When an O atom (bonded to 1 In, 1 Ga and 1 Zn; 3.12 Å from the defect) at interstitial H (charge -1; as a hydroxyl; nearest metals Zn at 2.4 Å, Zn at 2.5 Å, Ga at 2.5 Å, Zn at 2.9 Å and Zn at 3.1 Å) in amorphous InGaZnO4 (cooled at 270 K/ps) is calculated with r2SCAN meta-GGA (remark: such values missed their lab check; a learned potential made the glass; metals trap two of the electrons, and in HSE06 such forms are almost never as stable as charge +1; the sign means little, as η is near 1), the ¹⁷O quadrupolar coupling constant C_Q is -5.01 MHz and the EFG asymmetry parameter η is 0.96.